## Ba<sub>2</sub>TiSnO<sub>6</sub> [No. 225]
mBJ results
remark: doubtful
hole effective mass m<sub>h</sub>* harmonically averaged over directions: 1.285 m0